Q: What does harmonic transition-state theory on r2SCAN+rVV10//rev-vdW-DF2 give for the reaction H2* → 2 H* on Ni-terminated δ-Ni2Si(100) (axes b < a < c) (remark: the same calculation in rev-vdW-DF2 missed its lab check on barriers)?
A: The log10 of the forward rate constant in s⁻¹ at 200 °C is 9.6, the log10 of the forward rate constant in s⁻¹ at 300 °C is 10.2, the log10 of the forward rate constant in s⁻¹ at 400 °C is 10.7, the log10 of the site-normalized backward rate constant in s⁻¹ at unit coverages, 300 °C is 10.4 and the reactive sticking coefficient at 300 °C (log10) is 0.0.

Task: estimate the harmonic transition-state theory on optB88-vdW//rev-vdW-DF2 result for the bond scission of adsorbed CH3C(C)CH3 that gives CH3C(C)CH2* and H* on ruthenium (10-11) (remark: the same calculation in rev-vdW-DF2 missed its lab check on barriers).
Answer: log10 of the forward rate constant in s⁻¹ at 200 °C 9.4, log10 of the forward rate constant in s⁻¹ at 300 °C 9.9, log10 of the forward rate constant in s⁻¹ at 400 °C 10.3 and log10 of the site-normalized backward rate constant in s⁻¹ at unit coverages, 300 °C 6.5

Q: What does harmonic transition-state theory on rev-vdW-DF2 give for MoH2_ads → MoH_ads + H_ads on silicon-terminated tetragonal MoSi2(112) (remark: this method missed its lab check on barriers; the barrier may be too low, as DFT didn't follow the whole path)?
A: The log10 of the forward rate constant in s⁻¹ at 200 °C is 6.7, the log10 of the forward rate constant in s⁻¹ at 300 °C is 7.8, the log10 of the forward rate constant in s⁻¹ at 400 °C is 8.6 and the log10 of the site-normalized backward rate constant in s⁻¹ at unit coverages, 300 °C is 7.3.

Q: What does harmonic transition-state theory on optB88-vdW//rev-vdW-DF2 give for surface decomposition of CoCl2* to CoCl* + Cl* on the Si termination of CoSi2(111) (remark: the same calculation in rev-vdW-DF2 missed its lab check on barriers)?
A: The log10 of the forward rate constant in s⁻¹ at 200 °C is 10.0, the log10 of the forward rate constant in s⁻¹ at 300 °C is 10.5, the log10 of the forward rate constant in s⁻¹ at 400 °C is 10.8, the log10 of the site-normalized backward rate constant in s⁻¹ at unit coverages, 300 °C is 10.2 and the reactive sticking coefficient at 300 °C (log10) is 0.0.

Task: estimate the harmonic transition-state theory on r2SCAN+rVV10//rev-vdW-DF2 result for the reaction CH2N* → HCN* + H* on Si-terminated PtSi(011) (axes b < a < c) (remark: the same calculation in rev-vdW-DF2 missed its lab check on barriers).
Answer: log10 of the forward rate constant in s⁻¹ at 200 °C 2.6, log10 of the forward rate constant in s⁻¹ at 300 °C 4.4, log10 of the forward rate constant in s⁻¹ at 400 °C 5.7 and log10 of the site-normalized backward rate constant in s⁻¹ at unit coverages, 300 °C 4.7

Task: estimate the harmonic transition-state theory on RPBE//rev-vdW-DF2 result for the reaction H2* → 2 H* on Mo/N-terminated β-Mo2N(001).
Answer: log10 of the forward rate constant in s⁻¹ at 200 °C 12.4, log10 of the forward rate constant in s⁻¹ at 300 °C 12.6, log10 of the forward rate constant in s⁻¹ at 400 °C 12.7, log10 of the site-normalized backward rate constant in s⁻¹ at unit coverages, 300 °C 8.9 and reactive sticking coefficient at 300 °C (log10) -0.4

Q: What does harmonic transition-state theory on r2SCAN+rVV10//rev-vdW-DF2 give for the loss of SiH3 from adsorbed cyclo[C(CH2CH3)(SiH3)CHCHCHCH] to give EtCp(ads) and SiH3(ads) on IrSi(011) terminated by silicon (cell setting b < a < c) (remark: the same calculation in rev-vdW-DF2 missed its lab check on barriers; a much lower path may exist; it probably has a faster way to split; further bonds break past the saddle)?
A: The log10 of the forward rate constant in s⁻¹ at 200 °C is -2.3, the log10 of the forward rate constant in s⁻¹ at 300 °C is 0.7, the log10 of the forward rate constant in s⁻¹ at 400 °C is 2.8, the log10 of the site-normalized backward rate constant in s⁻¹ at unit coverages, 300 °C is -11.4 and the reactive sticking coefficient at 300 °C (log10) is -0.5.

Q: What does harmonic transition-state theory on RPBE//rev-vdW-DF2 give for the dissociation of adsorbed CH2CHCHC into adsorbed CHCHCHC and adsorbed H on the Ru/Si-terminated (110) surface of CsCl-type RuSi?
A: The log10 of the forward rate constant in s⁻¹ at 200 °C is 4.1, the log10 of the forward rate constant in s⁻¹ at 300 °C is 5.8, the log10 of the forward rate constant in s⁻¹ at 400 °C is 6.9 and the log10 of the site-normalized backward rate constant in s⁻¹ at unit coverages, 300 °C is 9.9.

Q: What does harmonic transition-state theory on optB88-vdW//rev-vdW-DF2 give for Al(CH3)Cl2(ads) → AlCl2(ads) + CH3(ads) on mixed-terminated (Al/Sc) Al3Sc(111) (remark: the same calculation in rev-vdW-DF2 missed its lab check on barriers)?
A: The log10 of the forward rate constant in s⁻¹ at 200 °C is 3.5, the log10 of the forward rate constant in s⁻¹ at 300 °C is 4.9, the log10 of the forward rate constant in s⁻¹ at 400 °C is 6.0, the log10 of the site-normalized backward rate constant in s⁻¹ at unit coverages, 300 °C is 7.6 and the reactive sticking coefficient at 300 °C (log10) is 0.0.

Task: estimate the harmonic transition-state theory on optB88-vdW//rev-vdW-DF2 result for the reaction CH2NH2* → CHNH2* + H* on Rh(111) (remark: the same calculation in rev-vdW-DF2 missed its lab check on barriers).
Answer: log10 of the forward rate constant in s⁻¹ at 200 °C 7.7, log10 of the forward rate constant in s⁻¹ at 300 °C 8.5, log10 of the forward rate constant in s⁻¹ at 400 °C 9.2 and log10 of the site-normalized backward rate constant in s⁻¹ at unit coverages, 300 °C 7.7

Task: estimate the harmonic transition-state theory on RPBE//rev-vdW-DF2 result for the reaction Ni(cyclo[CCHCHCHCH])(CH2CHCH2)* → Ni(CH2CHCH2)* + cyclo[CCHCHCHCH]* on Ni/Si-terminated NiSi(111) (remark: the barrier may be far too high, as the path may not begin at the reactant's lowest pose; DFT didn't follow the whole path).
Answer: log10 of the forward rate constant in s⁻¹ at 200 °C 6.6, log10 of the forward rate constant in s⁻¹ at 300 °C 7.5, log10 of the forward rate constant in s⁻¹ at 400 °C 8.2 and log10 of the site-normalized backward rate constant in s⁻¹ at unit coverages, 300 °C 3.9

Task: estimate the harmonic transition-state theory on r2SCAN+rVV10//rev-vdW-DF2 result for SiCl3N(CH3)2_ad → SiCl2N(CH3)2_ad + Cl_ad on RhSi(011) (MnP-type, Si-terminated, axes b < a < c) (remark: the same calculation in rev-vdW-DF2 missed its lab check on barriers).
Answer: log10 of the forward rate constant in s⁻¹ at 200 °C 7.2, log10 of the forward rate constant in s⁻¹ at 300 °C 8.1, log10 of the forward rate constant in s⁻¹ at 400 °C 8.7, log10 of the site-normalized backward rate constant in s⁻¹ at unit coverages, 300 °C -6.7 and reactive sticking coefficient at 300 °C (log10) -0.7